formula, case, method, remark, result
amorphous Ga-Zn oxide (Ga:Zn = 5:1), "Ga atom (bonded to 4 O; 2.89 Å from the defect) at an O vacancy holding one H (charge +1; as H on metal; the missing O was bonded to 3 Ga; nearest metals Ga at 1.9 Å, Ga at 2.0 Å, Ga at 2.1 Å, Ga at 3.0 Å and Ga at 3.5 Å)", r²SCAN, "such values missed their lab check; a learned potential made the glass; the sign means little, as η is near 1", quadrupole coupling C_Q of ⁷¹Ga 8.6 MHz; field-gradient asymmetry η 0.99
a-Ga-Zn-O (cation ratio Ga:Zn = 2:1), "Ga atom (bonded to 5 O at 1.87 to 2.00 Å), non-defective cell, melt-quench realization 5", LAK on r²SCAN geometries, such values missed their lab check; a learned potential made the glass, quadrupole coupling C_Q of ⁷¹Ga 17.6 MHz
a-In-Ga-O (cation ratio In:Ga = 2:1), "Ga atom (bonded to 4 O; to 5 O without the defect; 2.08 Å from the defect) at an O vacancy (charge +2; the missing O was bonded to 2 In and 1 Ga; nearest metals Ga at 2.1 Å, In at 2.3 Å, In at 2.4 Å, In at 3.4 Å and In at 3.6 Å)", r²SCAN, such values missed their lab check; a learned potential made the glass, quadrupole coupling C_Q of ⁷¹Ga 14.3 MHz; field-gradient asymmetry η 0.30
Ga₂O₃ (amorphous), "Ga atom (bonded to 4 O at 1.81 to 1.92 Å) (the lower in coupling of 2 such), non-defective cell, melt-quench realization 8", LAK on r²SCAN geometries, "such values missed their lab check; a learned potential made the glass; the sign means little, as η is near 1", quadrupole coupling C_Q of ⁷¹Ga -17.8 MHz
a-Ga-Zn-O (cation ratio Ga:Zn = 1:2), "Ga atom (bonded to 4 O; to 5 O without the defect; 2.29 Å from the defect) at an O vacancy with one H 3.8 Å away (charge -1; as H on metal; the missing O was bonded to 2 Ga and 1 Zn; the metals nearest to the vacant site are Zn at 1.7 Å, Ga at 1.8 Å, Zn at 2.1 Å, Zn at 2.4 Å and Zn at 2.8 Å)", HSE06 on r²SCAN geometries, "such values missed their lab check; a learned potential made the glass; metals trap two of the electrons, and in HSE06 such forms are almost never as stable as charge +1", quadrupole coupling C_Q of ⁷¹Ga 10.2 MHz
amorphous oxide with a metal composition of In:Ga:Zn = 2:3:1, "Ga atom (bonded to 5 O; to 6 O without the defect; 2.51 Å from the defect) at an O vacancy holding two H (charge +2; as one H on metal and a hydroxyl; the missing O was bonded to 1 In and 2 Ga; nearest metals Ga at 1.9 Å, In at 2.1 Å, Ga at 2.5 Å, In at 3.1 Å and Ga at 3.5 Å)", LAK on r²SCAN geometries, "such values missed their lab check; a learned potential made the glass; the sign means little, as η is near 1", quadrupole coupling C_Q of ⁷¹Ga 22.8 MHz
amorphous oxide with a metal composition of In:Ga:Zn = 1:2:1, "Ga atom (bonded to 5 O; 3.52 Å from the defect) at an O vacancy holding one H (charge -1; as H on metal; the missing O was bonded to 1 In and 2 Zn; nearest metals Zn at 1.7 Å, Zn at 1.9 Å, In at 2.3 Å, Ga at 3.3 Å and Ga at 3.7 Å)", HSE06 on r²SCAN geometries, "such values missed their lab check; a learned potential made the glass; metals trap two of the electrons, and in HSE06 such forms are almost never as stable as charge +1", quadrupole coupling C_Q of ⁷¹Ga 11.8 MHz
amorphous In-Ga oxide (In:Ga = 1:5), "Ga atom (bonded to 5 O at 1.85 to 2.09 Å), defect-free, quenched sample 3", LAK on r²SCAN geometries, such values missed their lab check; a learned potential made the glass, quadrupole coupling C_Q of ⁷¹Ga 14.8 MHz
amorphous In-Ga-Zn oxide (In:Ga:Zn = 2:1:1), "Ga atom (bonded to 4 O; 3.37 Å from the defect) at an O vacancy holding one H (charge -1; as H on metal; the missing O was bonded to 3 In and 1 Zn; nearest metals Zn at 1.7 Å, In at 1.9 Å, In at 2.0 Å, In at 2.4 Å and Ga at 3.7 Å)", HSE06 on r²SCAN geometries, "such values missed their lab check; a learned potential made the glass; it may ionize in a larger cell; metals trap two of the electrons, and in HSE06 such forms are almost never as stable as charge +1", quadrupole coupling C_Q of ⁷¹Ga 20.8 MHz
a-Ga-Zn-O (cation ratio Ga:Zn = 1:1), "Ga atom (bonded to 4 O at 1.82 to 1.86 Å), non-defective cell, melt-quench realization 7", LAK on r²SCAN geometries, such values missed their lab check; a learned potential made the glass, quadrupole coupling C_Q of ⁷¹Ga 7.4 MHz
amorphous oxide with a metal composition of In:Ga:Zn = 1:4:1, "Ga atom (bonded to 5 O at 1.83 to 2.17 Å) (the lower in coupling of 2 such), non-defective cell, melt-quench realization 7", LAK on r²SCAN geometries, such values missed their lab check; a learned potential made the glass, quadrupole coupling C_Q of ⁷¹Ga 18.0 MHz
a-In-Ga-O (cation ratio In:Ga = 1:2), "Ga atom (bonded to 5 O; 3.10 Å from the defect) at interstitial H (charge +1; as a hydroxyl; nearest metals Ga at 2.6 Å, Ga at 2.6 Å, Ga at 2.7 Å, Ga at 3.1 Å and In at 3.3 Å)", r²SCAN, such values missed their lab check; a learned potential made the glass; includes a lasting rearrangement of the glass, quadrupole coupling C_Q of ⁷¹Ga -11.6 MHz; field-gradient asymmetry η 0.74
amorphous Ga-Zn oxide (Ga:Zn = 1:5), "Ga atom (with a share of the trapped electrons; neighbours O at 1.91, 1.94 and 1.95 Å; nearest metal Zn at 2.42 Å; 1.6 Å from the defect) at an O vacancy with one H 2.8 Å away (charge -1; as H on metal; the missing O was bonded to 1 Ga and 2 Zn; the metals nearest to the vacant site are Zn at 1.5 Å, Ga at 1.6 Å, Zn at 1.9 Å, Zn at 3.2 Å and Zn at 3.5 Å)", HSE06 on r²SCAN geometries, "such values missed their lab check; a learned potential made the glass; metals trap two of the electrons, and in HSE06 such forms are almost never as stable as charge +1", quadrupole coupling C_Q of ⁷¹Ga 25.0 MHz; field-gradient asymmetry η 0.80
amorphous oxide with a metal composition of In:Ga:Zn = 3:2:1, "Ga atom (bonded to 4 O; 3.93 Å from the defect) at interstitial H (charge -1; as H on metal; nearest metals Ga at 1.5 Å, In at 2.3 Å, Ga at 3.4 Å, Ga at 3.7 Å and Zn at 3.8 Å)", HSE06 on r²SCAN geometries, such values missed their lab check; a learned potential made the glass; usually not the lowest form at this charge; includes a lasting rearrangement of the glass, quadrupole coupling C_Q of ⁷¹Ga 14.3 MHz
amorphous oxide with a metal composition of In:Ga:Zn = 2:1:2, "Ga atom (neighbours O at 1.89, 1.92, 1.92 and 1.98 Å; H at 1.75 Å; nearest metal Ga at 2.98 Å; 1.75 Å from the defect) at interstitial H (charge -1; as H on metal; nearest metals Ga at 1.7 Å, In at 1.8 Å, Zn at 3.0 Å, In at 3.0 Å and Zn at 3.1 Å)", r²SCAN, such values missed their lab check; a learned potential made the glass; usually not the lowest form at this charge; includes a lasting rearrangement of the glass, quadrupole coupling C_Q of ⁷¹Ga 16.8 MHz; field-gradient asymmetry η 0.14